Simulation summary

Q: What does RPBE give for NH₂ on O-terminated TiN(111), with 1 ML O in the next-layer N sites and 1/3 of the O atoms capped by H (1.08 intact molecules per nm²) (remark: an idealized termination; at best metastable, as a reacted form is lower in r2SCAN+rVV10; a bond of the surface opens)?
A: The min. d(N–Ti), adsorbate N to surface Ti is 1.92 Å.